formula; space group; theory; formation energy per atom [eV/atom]
FeCoRu2As8 (iron cobalt ruthenium arsenide); P2/m, monoclinic; r2SCAN; -0.33
CuInGe2P4; Pc, monoclinic; r2SCAN+rVV10; -0.18